Relaxed structures from a DFT study of Ni at the coincidence interface of Mo(110) with Ta-terminated WC-type TaN(0001)

They can include metastable forms and reference structures, such as a clean host or a free molecule. Learned potentials proposed many of the starting structures, and made any amorphous part.

A slab (Mo90N42NiTa56, net moment 0.2 μB), relaxed in r2SCAN with the first 43 atoms held:
189
Lattice="0 7.7175 0 -13.6428 0 0 0 0 35.09" pbc="T T F"
N -2.921 0.584 13.675
N -5.828 1.098 13.682
N -8.746 1.564 13.696
N -11.68 2.104 13.707
N -0.978 2.755 13.675
N -3.889 3.339 13.678
N -6.8 3.826 13.684
N -9.723 4.302 13.704
N -12.662 4.89 13.697
N -1.952 5.534 13.675
N -4.857 6.083 13.681
N -7.773 6.551 13.688
N -10.701 7.053 13.709
N 0 7.683 13.682
Ta -1.297 1.133 15.141
Ta -12.984 3.204 15.148
Ta -2.275 3.939 15.149
Ta -0.32 6.031 15.143
Ta -11.999 0.39 15.154
Ta -4.219 1.757 15.163
Ta -7.124 2.152 15.162
Ta -10.029 2.562 15.171
Ta -5.192 4.478 15.163
Ta -8.088 4.849 15.164
Ta -11.01 5.319 15.166
Ta -3.247 6.723 15.158
Ta -6.16 7.177 15.162
Ta -9.056 7.554 15.168
Mo -5.319 0.777 17.499
Mo -13.533 0.854 17.535
Mo -8.064 0.914 17.482
Mo -10.793 0.975 17.549
Mo -6.231 3.389 17.485
Mo -0.805 3.413 17.541
Mo -8.98 3.528 17.492
Mo -4.416 5.9 17.528
Mo -7.147 6.01 17.481
Mo -9.89 6.125 17.516
Mo -2.626 0.784 17.587
Mo -3.522 3.332 17.566
Mo -11.696 3.512 17.573
Mo -12.614 6.034 17.56
Mo -1.721 5.962 17.573
Ni -13.617 7.708 4.709
Ta -11.981 0.515 6.493
Ta -1.305 1.08 6.489
Ta -4.215 1.627 6.505
Ta -7.132 2.174 6.502
Ta -10.051 2.722 6.511
Ta -12.979 3.26 6.501
Ta -2.267 3.829 6.507
Ta -5.185 4.386 6.502
Ta -8.11 4.926 6.504
Ta -11.033 5.471 6.504
Ta -0.31 6.007 6.486
Ta -3.236 6.587 6.496
Ta -6.157 7.134 6.502
Ta -9.076 7.679 6.508
N -2.923 0.525 7.972
N -5.837 1.072 7.971
N -8.755 1.615 7.975
N -11.673 2.17 7.978
N -0.965 2.731 7.973
N -3.89 3.281 7.97
N -6.81 3.826 7.971
N -9.734 4.372 7.972
N -12.65 4.91 7.97
N -1.945 5.478 7.971
N -4.857 6.037 7.965
N -7.781 6.578 7.974
N -10.695 7.121 7.978
N -13.629 7.68 7.956
Ta -12.006 0.505 9.381
Ta -1.288 1.069 9.375
Ta -4.214 1.626 9.379
Ta -7.137 2.167 9.382
Ta -10.059 2.708 9.387
Ta -12.981 3.265 9.381
Ta -2.264 3.829 9.379
Ta -5.188 4.38 9.379
Ta -8.11 4.919 9.383
Ta -11.032 5.464 9.384
Ta -0.313 6.026 9.375
Ta -3.238 6.588 9.376
Ta -6.162 7.133 9.38
Ta -9.084 7.671 9.386
N -2.914 0.534 10.819
N -5.836 1.074 10.824
N -8.757 1.602 10.833
N -11.682 2.153 10.831
N -0.964 2.728 10.822
N -3.889 3.29 10.821
N -6.809 3.823 10.826
N -9.733 4.355 10.833
N -12.657 4.915 10.827
N -1.938 5.492 10.82
N -4.861 6.043 10.821
N -7.782 6.57 10.829
N -10.707 7.11 10.833
N -13.632 7.68 10.819
Ta -12.009 0.488 12.271
Ta -1.292 1.083 12.26
Ta -4.215 1.649 12.266
Ta -7.134 2.166 12.27
Ta -10.059 2.683 12.277
Ta -12.984 3.258 12.269
Ta -2.267 3.85 12.263
Ta -5.188 4.398 12.267
Ta -8.109 4.907 12.272
Ta -11.035 5.44 12.276
Ta -0.317 6.03 12.263
Ta -3.241 6.611 12.264
Ta -6.16 7.142 12.268
Ta -9.084 7.651 12.275
Mo -4.435 2.128 19.746
Mo -9.878 2.176 19.734
Mo -7.157 2.155 19.708
Mo -10.791 4.75 19.747
Mo -8.063 4.738 19.711
Mo -5.344 4.707 19.73
Mo -8.97 7.318 19.721
Mo -6.25 7.288 19.715
Mo -1.695 2.132 19.784
Mo -12.62 2.168 19.781
Mo -13.528 4.729 19.797
Mo -2.607 4.698 19.769
Mo -11.707 7.32 19.761
Mo -3.523 7.27 19.759
Mo -0.788 7.288 19.798
Mo -13.521 0.867 21.991
Mo -10.789 0.876 21.974
Mo -8.068 0.872 21.954
Mo -5.346 0.859 21.962
Mo -2.619 0.862 21.989
Mo -11.696 3.444 21.983
Mo -8.974 3.448 21.959
Mo -6.254 3.435 21.956
Mo -3.528 3.43 21.981
Mo -0.794 3.439 21.993
Mo -12.606 6.014 21.989
Mo -9.882 6.022 21.966
Mo -7.161 6.013 21.953
Mo -4.437 6.001 21.971
Mo -1.708 6.011 21.993
Mo -12.611 2.155 24.213
Mo -9.881 2.156 24.203
Mo -7.157 2.157 24.198
Mo -4.433 2.157 24.204
Mo -1.701 2.155 24.215
Mo -13.522 4.727 24.214
Mo -10.791 4.728 24.208
Mo -8.064 4.729 24.198
Mo -5.342 4.73 24.2
Mo -2.612 4.728 24.213
Mo -11.701 7.301 24.212
Mo -8.972 7.301 24.199
Mo -6.25 7.302 24.199
Mo -3.523 7.301 24.209
Mo -0.79 7.3 24.215
Mo -10.79 0.869 26.447
Mo -8.065 0.87 26.441
Mo -5.341 0.869 26.443
Mo -2.614 0.87 26.449
Mo -11.7 3.442 26.45
Mo -8.973 3.443 26.442
Mo -6.249 3.441 26.441
Mo -3.524 3.442 26.447
Mo -9.881 6.015 26.445
Mo -7.157 6.015 26.44
Mo -4.433 6.014 26.445
Mo -13.522 0.869 26.453
Mo -0.791 3.442 26.452
Mo -12.611 6.014 26.452
Mo -1.703 6.015 26.451
Mo -12.612 2.154 28.574
Mo -9.881 2.153 28.572
Mo -7.156 2.156 28.57
Mo -4.43 2.162 28.573
Mo -1.7 2.161 28.575
Mo -13.523 4.729 28.575
Mo -10.791 4.725 28.573
Mo -8.064 4.727 28.57
Mo -5.339 4.734 28.571
Mo -2.61 4.734 28.574
Mo -11.701 7.298 28.573
Mo -8.973 7.298 28.571
Mo -6.248 7.304 28.57
Mo -3.52 7.307 28.574
Mo -0.79 7.304 28.575

A slab (Mo90N42NiTa56, net moment 3.4 μB), relaxed in r2SCAN with the first 43 atoms held:
189
Lattice="0 7.7175 0 -13.6428 0 0 0 0 35.09" pbc="T T F"
N -2.921 0.584 13.675
N -5.828 1.098 13.682
N -8.746 1.564 13.696
N -11.68 2.104 13.707
N -0.978 2.755 13.675
N -3.889 3.339 13.678
N -6.8 3.826 13.684
N -9.723 4.302 13.704
N -12.662 4.89 13.697
N -1.952 5.534 13.675
N -4.857 6.083 13.681
N -7.773 6.551 13.688
N -10.701 7.053 13.709
N 0 7.683 13.682
Ta -1.297 1.133 15.141
Ta -12.984 3.204 15.148
Ta -2.275 3.939 15.149
Ta -0.32 6.031 15.143
Ta -11.999 0.39 15.154
Ta -4.219 1.757 15.163
Ta -7.124 2.152 15.162
Ta -10.029 2.562 15.171
Ta -5.192 4.478 15.163
Ta -8.088 4.849 15.164
Ta -11.01 5.319 15.166
Ta -3.247 6.723 15.158
Ta -6.16 7.177 15.162
Ta -9.056 7.554 15.168
Mo -5.319 0.777 17.499
Mo -13.533 0.854 17.535
Mo -8.064 0.914 17.482
Mo -10.793 0.975 17.549
Mo -6.231 3.389 17.485
Mo -0.805 3.413 17.541
Mo -8.98 3.528 17.492
Mo -4.416 5.9 17.528
Mo -7.147 6.01 17.481
Mo -9.89 6.125 17.516
Mo -2.626 0.784 17.587
Mo -3.522 3.332 17.566
Mo -11.696 3.512 17.573
Mo -12.614 6.034 17.56
Mo -1.721 5.962 17.573
Ni -1.628 7.071 4.738
Ta -11.988 0.517 6.495
Ta -1.28 1.11 6.483
Ta -4.22 1.633 6.492
Ta -7.131 2.174 6.505
Ta -10.052 2.716 6.51
Ta -12.976 3.27 6.514
Ta -2.26 3.821 6.489
Ta -5.192 4.378 6.509
Ta -8.113 4.926 6.505
Ta -11.024 5.469 6.513
Ta -0.265 6.001 6.489
Ta -3.294 6.572 6.484
Ta -6.166 7.135 6.51
Ta -9.079 7.683 6.507
N -2.918 0.526 7.955
N -5.839 1.073 7.969
N -8.758 1.614 7.977
N -11.675 2.163 7.974
N -0.958 2.739 7.973
N -3.89 3.279 7.963
N -6.812 3.824 7.975
N -9.729 4.368 7.979
N -12.636 4.911 7.984
N -1.938 5.48 7.952
N -4.883 6.029 7.979
N -7.786 6.578 7.976
N -10.701 7.125 7.974
N -13.622 7.683 7.957
Ta -12.007 0.505 9.381
Ta -1.289 1.07 9.37
Ta -4.212 1.625 9.375
Ta -7.137 2.166 9.384
Ta -10.057 2.707 9.388
Ta -12.979 3.265 9.386
Ta -2.263 3.832 9.373
Ta -5.19 4.378 9.383
Ta -8.111 4.918 9.385
Ta -11.03 5.464 9.389
Ta -0.312 6.027 9.374
Ta -3.239 6.588 9.371
Ta -6.165 7.132 9.384
Ta -9.085 7.671 9.387
N -2.913 0.533 10.814
N -5.834 1.075 10.824
N -8.758 1.602 10.834
N -11.682 2.152 10.831
N -0.965 2.728 10.82
N -3.887 3.29 10.819
N -6.809 3.822 10.827
N -9.732 4.354 10.835
N -12.657 4.917 10.829
N -1.939 5.492 10.814
N -4.861 6.043 10.822
N -7.784 6.57 10.83
N -10.707 7.111 10.834
N -13.633 7.681 10.818
Ta -12.009 0.488 12.271
Ta -1.293 1.083 12.259
Ta -4.214 1.648 12.264
Ta -7.134 2.166 12.271
Ta -10.059 2.683 12.278
Ta -12.985 3.258 12.27
Ta -2.267 3.85 12.261
Ta -5.187 4.398 12.267
Ta -8.109 4.907 12.274
Ta -11.035 5.441 12.277
Ta -0.318 6.031 12.263
Ta -3.241 6.611 12.261
Ta -6.16 7.142 12.269
Ta -9.084 7.651 12.276
Mo -4.436 2.127 19.746
Mo -9.879 2.174 19.734
Mo -7.158 2.153 19.708
Mo -10.792 4.748 19.747
Mo -8.064 4.737 19.711
Mo -5.345 4.706 19.73
Mo -8.971 7.316 19.721
Mo -6.251 7.287 19.715
Mo -1.696 2.13 19.784
Mo -12.621 2.166 19.781
Mo -13.529 4.727 19.797
Mo -2.608 4.697 19.769
Mo -11.708 7.319 19.761
Mo -3.524 7.268 19.759
Mo -0.79 7.286 19.798
Mo -13.522 0.864 21.991
Mo -10.791 0.872 21.975
Mo -8.07 0.868 21.955
Mo -5.348 0.856 21.961
Mo -2.621 0.859 21.989
Mo -11.698 3.441 21.983
Mo -8.976 3.445 21.959
Mo -6.256 3.432 21.956
Mo -3.53 3.427 21.98
Mo -0.796 3.436 21.992
Mo -12.608 6.01 21.989
Mo -9.884 6.019 21.966
Mo -7.163 6.01 21.953
Mo -4.439 5.998 21.97
Mo -1.71 6.007 21.993
Mo -12.614 2.151 24.213
Mo -9.884 2.151 24.203
Mo -7.16 2.152 24.198
Mo -4.436 2.153 24.204
Mo -1.704 2.151 24.215
Mo -13.525 4.723 24.214
Mo -10.794 4.723 24.209
Mo -8.067 4.725 24.198
Mo -5.345 4.725 24.2
Mo -2.615 4.723 24.213
Mo -11.704 7.296 24.212
Mo -8.975 7.297 24.199
Mo -6.253 7.298 24.199
Mo -3.526 7.297 24.209
Mo -0.792 7.296 24.215
Mo -10.793 0.864 26.447
Mo -8.069 0.865 26.441
Mo -5.345 0.863 26.442
Mo -2.618 0.864 26.449
Mo -11.703 3.436 26.45
Mo -8.976 3.437 26.442
Mo -6.253 3.436 26.441
Mo -3.528 3.436 26.447
Mo -9.884 6.009 26.445
Mo -7.161 6.009 26.439
Mo -4.437 6.009 26.445
Mo -13.526 0.864 26.453
Mo -0.795 3.436 26.452
Mo -12.614 6.009 26.452
Mo -1.706 6.009 26.451
Mo -12.616 2.148 28.574
Mo -9.885 2.146 28.572
Mo -7.16 2.15 28.57
Mo -4.434 2.156 28.573
Mo -1.704 2.154 28.575
Mo -13.527 4.722 28.575
Mo -10.795 4.719 28.573
Mo -8.068 4.721 28.57
Mo -5.343 4.727 28.571
Mo -2.614 4.728 28.574
Mo -11.705 7.291 28.573
Mo -8.977 7.292 28.571
Mo -6.252 7.298 28.57
Mo -3.524 7.3 28.574
Mo -0.794 7.297 28.575

A slab (Mo89N42NiTa56, net moment 2.1 μB), relaxed in r2SCAN with the first 43 atoms held:
188
Lattice="0 7.7175 0 -13.6428 0 0 0 0 35.09" pbc="T T F"
N -2.921 0.584 13.675
N -5.828 1.098 13.682
N -8.746 1.564 13.696
N -11.68 2.104 13.707
N -0.978 2.755 13.675
N -3.889 3.339 13.678
N -6.8 3.826 13.684
N -9.723 4.302 13.704
N -12.662 4.89 13.697
N -1.952 5.534 13.675
N -4.857 6.083 13.681
N -7.773 6.551 13.688
N -10.701 7.053 13.709
N 0 7.683 13.682
Ta -1.297 1.133 15.141
Ta -12.984 3.204 15.148
Ta -2.275 3.939 15.149
Ta -0.32 6.031 15.143
Ta -11.999 0.39 15.154
Ta -4.219 1.757 15.163
Ta -7.124 2.152 15.162
Ta -10.029 2.562 15.171
Ta -5.192 4.478 15.163
Ta -8.088 4.849 15.164
Ta -11.01 5.319 15.166
Ta -3.247 6.723 15.158
Ta -6.16 7.177 15.162
Ta -9.056 7.554 15.168
Mo -5.319 0.777 17.499
Mo -13.533 0.854 17.535
Mo -8.064 0.914 17.482
Mo -10.793 0.975 17.549
Mo -6.231 3.389 17.485
Mo -0.805 3.413 17.541
Mo -8.98 3.528 17.492
Mo -4.416 5.9 17.528
Mo -7.147 6.01 17.481
Mo -9.89 6.125 17.516
Mo -2.626 0.784 17.587
Mo -3.522 3.332 17.566
Mo -11.696 3.512 17.573
Mo -12.614 6.034 17.56
Mo -1.721 5.962 17.573
Ta -12.003 0.514 6.506
Ta -1.284 1.071 6.501
Ta -4.21 1.624 6.5
Ta -7.134 2.171 6.505
Ta -10.056 2.718 6.508
Ta -12.978 3.272 6.504
Ta -2.259 3.829 6.5
Ta -5.185 4.379 6.502
Ta -8.108 4.925 6.506
Ta -11.029 5.474 6.507
Ta -0.309 6.03 6.503
Ta -3.235 6.586 6.5
Ta -6.16 7.134 6.503
Ta -9.082 7.68 6.507
N -2.911 0.524 7.968
N -5.835 1.071 7.971
N -8.758 1.614 7.976
N -11.68 2.165 7.975
N -0.961 2.725 7.97
N -3.886 3.28 7.968
N -6.809 3.824 7.972
N -9.732 4.369 7.977
N -12.655 4.924 7.974
N -1.936 5.484 7.968
N -4.86 6.035 7.969
N -7.784 6.577 7.974
N -10.706 7.125 7.976
N -13.629 7.683 7.971
Ta -12.007 0.506 9.383
Ta -1.288 1.07 9.376
Ta -4.213 1.625 9.376
Ta -7.136 2.166 9.381
Ta -10.059 2.708 9.386
Ta -12.982 3.266 9.381
Ta -2.263 3.829 9.376
Ta -5.187 4.379 9.378
Ta -8.111 4.918 9.383
Ta -11.033 5.465 9.385
Ta -0.314 6.027 9.379
Ta -3.238 6.587 9.376
Ta -6.162 7.132 9.379
Ta -9.085 7.671 9.385
N -2.913 0.534 10.819
N -5.835 1.074 10.823
N -8.758 1.602 10.832
N -11.682 2.153 10.831
N -0.964 2.729 10.821
N -3.887 3.29 10.819
N -6.809 3.822 10.825
N -9.733 4.354 10.833
N -12.657 4.916 10.827
N -1.939 5.491 10.819
N -4.861 6.042 10.821
N -7.783 6.57 10.829
N -10.707 7.111 10.833
N -13.632 7.681 10.823
Ta -12.009 0.488 12.272
Ta -1.292 1.083 12.262
Ta -4.215 1.648 12.265
Ta -7.134 2.166 12.27
Ta -10.059 2.683 12.277
Ta -12.984 3.258 12.269
Ta -2.267 3.85 12.262
Ta -5.188 4.398 12.267
Ta -8.109 4.907 12.272
Ta -11.034 5.441 12.276
Ta -0.317 6.03 12.265
Ta -3.241 6.611 12.264
Ta -6.161 7.142 12.268
Ta -9.084 7.651 12.275
Mo -4.436 2.127 19.746
Mo -9.878 2.175 19.735
Mo -7.157 2.155 19.71
Mo -10.791 4.749 19.747
Mo -8.063 4.739 19.713
Mo -5.342 4.707 19.73
Mo -8.972 7.318 19.72
Mo -6.25 7.287 19.715
Mo -1.696 2.131 19.785
Mo -12.621 2.166 19.782
Mo -13.527 4.726 19.797
Mo -2.607 4.698 19.769
Mo -11.708 7.319 19.761
Mo -3.525 7.27 19.759
Mo -0.79 7.286 19.799
Mo -7.165 6.012 21.95
Mo -13.521 0.865 21.992
Mo -10.79 0.874 21.977
Mo -8.07 0.868 21.955
Mo -5.346 0.858 21.965
Mo -2.619 0.861 21.986
Mo -11.698 3.443 21.985
Mo -8.977 3.448 21.959
Mo -6.256 3.433 21.953
Mo -3.529 3.427 21.983
Mo -0.794 3.438 21.994
Mo -12.607 6.012 21.989
Mo -9.884 6.019 21.966
Mo -4.437 6 21.97
Mo -1.707 6.01 21.989
Mo -12.612 2.152 24.213
Mo -9.885 2.153 24.203
Mo -7.162 2.157 24.195
Mo -4.435 2.155 24.203
Mo -1.699 2.151 24.213
Mo -13.524 4.725 24.216
Mo -10.792 4.726 24.21
Mo -8.061 4.724 24.203
Mo -5.346 4.73 24.196
Mo -2.61 4.728 24.206
Mo -11.705 7.298 24.213
Mo -8.974 7.299 24.201
Mo -6.255 7.297 24.191
Mo -3.522 7.296 24.205
Mo -0.797 7.301 24.22
Mo -5.361 0.841 26.402
Mo -8.063 0.875 26.443
Mo -8.971 3.442 26.441
Mo -3.509 3.468 26.408
Mo -9.881 6.015 26.446
Mo -7.156 6.009 26.441
Mo -4.435 6.012 26.447
Mo -13.529 0.864 26.452
Mo -10.792 0.868 26.452
Mo -2.647 0.883 26.463
Mo -11.702 3.437 26.454
Mo -6.222 3.424 26.455
Mo -0.798 3.431 26.455
Mo -12.615 6.009 26.453
Mo -1.709 6.015 26.455
Ni -4.433 2.151 28.37
Mo -2.648 4.706 28.547
Mo -6.216 7.324 28.543
Mo -12.626 2.149 28.58
Mo -1.686 2.13 28.569
Mo -9.87 2.152 28.578
Mo -7.176 2.181 28.565
Mo -13.54 4.715 28.562
Mo -10.786 4.708 28.57
Mo -8.043 4.725 28.566
Mo -5.366 4.75 28.564
Mo -11.709 7.308 28.57
Mo -8.959 7.306 28.559
Mo -3.499 7.285 28.57
Mo -0.819 7.3 28.571

A slab (Mo89N42NiTa56, net moment 0.3 μB), relaxed in r2SCAN with the first 43 atoms held:
188
Lattice="0 7.7175 0 -13.6428 0 0 0 0 35.09" pbc="T T F"
N -2.921 0.584 13.675
N -5.828 1.098 13.682
N -8.746 1.564 13.696
N -11.68 2.104 13.707
N -0.978 2.755 13.675
N -3.889 3.339 13.678
N -6.8 3.826 13.684
N -9.723 4.302 13.704
N -12.662 4.89 13.697
N -1.952 5.534 13.675
N -4.857 6.083 13.681
N -7.773 6.551 13.688
N -10.701 7.053 13.709
N 0 7.683 13.682
Ta -1.297 1.133 15.141
Ta -12.984 3.204 15.148
Ta -2.275 3.939 15.149
Ta -0.32 6.031 15.143
Ta -11.999 0.39 15.154
Ta -4.219 1.757 15.163
Ta -7.124 2.152 15.162
Ta -10.029 2.562 15.171
Ta -5.192 4.478 15.163
Ta -8.088 4.849 15.164
Ta -11.01 5.319 15.166
Ta -3.247 6.723 15.158
Ta -6.16 7.177 15.162
Ta -9.056 7.554 15.168
Mo -5.319 0.777 17.499
Mo -13.533 0.854 17.535
Mo -8.064 0.914 17.482
Mo -10.793 0.975 17.549
Mo -6.231 3.389 17.485
Mo -0.805 3.413 17.541
Mo -8.98 3.528 17.492
Mo -4.416 5.9 17.528
Mo -7.147 6.01 17.481
Mo -9.89 6.125 17.516
Mo -2.626 0.784 17.587
Mo -3.522 3.332 17.566
Mo -11.696 3.512 17.573
Mo -12.614 6.034 17.56
Mo -1.721 5.962 17.573
Ni -3.875 3.302 4.707
Ta -12.006 0.515 6.504
Ta -1.288 1.068 6.497
Ta -4.211 1.601 6.484
Ta -7.135 2.172 6.5
Ta -10.054 2.718 6.507
Ta -12.972 3.272 6.506
Ta -2.237 3.83 6.487
Ta -5.205 4.388 6.489
Ta -8.113 4.928 6.51
Ta -11.028 5.477 6.505
Ta -0.304 6.035 6.505
Ta -3.236 6.574 6.497
Ta -6.167 7.134 6.51
Ta -9.083 7.686 6.507
N -2.906 0.509 7.963
N -5.844 1.065 7.974
N -8.755 1.616 7.972
N -11.678 2.165 7.975
N -0.949 2.721 7.971
N -3.885 3.277 7.952
N -6.821 3.825 7.976
N -9.735 4.37 7.977
N -12.652 4.925 7.973
N -1.929 5.488 7.971
N -4.864 6.041 7.972
N -7.788 6.579 7.976
N -10.707 7.126 7.975
N -13.631 7.687 7.967
Ta -12.007 0.507 9.383
Ta -1.288 1.069 9.376
Ta -4.212 1.625 9.373
Ta -7.136 2.167 9.382
Ta -10.058 2.709 9.386
Ta -12.981 3.266 9.382
Ta -2.262 3.828 9.373
Ta -5.187 4.378 9.376
Ta -8.112 4.918 9.386
Ta -11.033 5.466 9.386
Ta -0.314 6.027 9.38
Ta -3.238 6.586 9.376
Ta -6.162 7.132 9.383
Ta -9.085 7.672 9.386
N -2.913 0.533 10.818
N -5.834 1.075 10.823
N -8.758 1.603 10.832
N -11.682 2.153 10.831
N -0.964 2.728 10.821
N -3.887 3.289 10.815
N -6.809 3.822 10.826
N -9.734 4.355 10.834
N -12.657 4.917 10.829
N -1.939 5.491 10.819
N -4.861 6.041 10.822
N -7.784 6.571 10.831
N -10.708 7.111 10.833
N -13.632 7.682 10.823
Ta -12.009 0.488 12.272
Ta -1.293 1.083 12.261
Ta -4.214 1.648 12.263
Ta -7.134 2.166 12.27
Ta -10.059 2.683 12.277
Ta -12.984 3.258 12.269
Ta -2.267 3.85 12.26
Ta -5.187 4.397 12.265
Ta -8.109 4.907 12.273
Ta -11.035 5.441 12.277
Ta -0.317 6.03 12.265
Ta -3.241 6.611 12.263
Ta -6.16 7.142 12.269
Ta -9.084 7.651 12.275
Mo -4.436 2.128 19.747
Mo -9.876 2.176 19.734
Mo -7.156 2.155 19.709
Mo -10.789 4.749 19.745
Mo -8.06 4.74 19.713
Mo -5.341 4.707 19.73
Mo -8.97 7.318 19.718
Mo -6.248 7.288 19.716
Mo -1.696 2.133 19.785
Mo -12.622 2.167 19.781
Mo -13.528 4.728 19.795
Mo -2.609 4.699 19.771
Mo -11.709 7.321 19.759
Mo -3.525 7.27 19.759
Mo -0.791 7.287 19.799
Mo -7.162 6.012 21.948
Mo -13.522 0.868 21.991
Mo -10.788 0.875 21.972
Mo -8.063 0.867 21.956
Mo -5.344 0.86 21.966
Mo -2.622 0.864 21.987
Mo -11.697 3.444 21.98
Mo -8.974 3.448 21.958
Mo -6.251 3.433 21.954
Mo -3.529 3.429 21.985
Mo -0.798 3.442 21.994
Mo -12.606 6.012 21.983
Mo -9.883 6.022 21.961
Mo -4.436 6.002 21.977
Mo -1.708 6.013 21.987
Mo -12.611 2.155 24.206
Mo -9.882 2.155 24.195
Mo -7.159 2.159 24.196
Mo -4.433 2.157 24.212
Mo -1.699 2.154 24.214
Mo -13.523 4.728 24.212
Mo -10.792 4.728 24.199
Mo -8.06 4.731 24.188
Mo -5.345 4.731 24.2
Mo -2.619 4.716 24.222
Mo -11.701 7.301 24.203
Mo -8.971 7.301 24.197
Mo -6.244 7.312 24.208
Mo -3.52 7.3 24.209
Mo -0.795 7.298 24.206
Mo -13.521 0.862 26.431
Mo -10.791 0.874 26.445
Mo -8.065 0.872 26.441
Mo -5.336 0.871 26.447
Mo -11.698 3.437 26.448
Mo -6.23 3.425 26.441
Mo -8.973 3.45 26.42
Mo -12.608 6.017 26.441
Mo -9.883 6.012 26.433
Mo -7.154 6.019 26.43
Mo -4.433 6.014 26.44
Mo -1.706 6.011 26.443
Mo -2.635 0.887 26.451
Mo -3.529 3.442 26.454
Mo -0.791 3.44 26.453
Mo -7.231 2.161 28.539
Mo -1.622 2.154 28.544
Mo -5.363 4.762 28.53
Mo -2.611 4.796 28.532
Mo -6.248 7.241 28.526
Mo -3.498 7.277 28.535
Mo -9.843 2.144 28.571
Mo -12.647 2.163 28.572
Mo -10.782 4.691 28.563
Mo -8.063 4.713 28.555
Mo -13.509 4.764 28.559
Mo -11.707 7.332 28.563
Mo -8.985 7.265 28.556
Mo -0.792 7.317 28.561
